Computed values

Calculations on Ta3Nb4Co6 in R-3m ((0001) in-plane biaxial strain of +0.75%) with DFT (PBEsol) yield a calculated energy gap of 0.00 eV.
Calculations on V3NiN in Pm-3m with r2SCAN meta-GGA yield a Poisson's ratio (Voigt–Reuss–Hill average) of 0.334, a v_L (polycrystal) of 7.504 km s⁻¹, a speed of sound (shear waves, polycrystal) of 3.744 km s⁻¹ and a Debye temperature Θ_D from the average sound velocity of 555.6 K.
Calculations on WMo4Si3 in I4/mcm (+1.5% shear strain between [100] and [001]) with r2SCAN meta-GGA yield an optical reflectivity at a wavelength of 589 nm of 51.01 %, an index of refraction at 589 nm of 3.548, an extinction coefficient k at 589 nm of 2.878, an index of refraction at 193 nm of 2.170 and an extinction coefficient k at 193 nm of 2.118.
Calculations on LuC2 in C2/c (constrained to the GdC2 lattice) with HSE12s yield a near-Fermi-level density of states (DOS, window half-width ≈ 0.2 eV) of 0.246 states/eV per atom.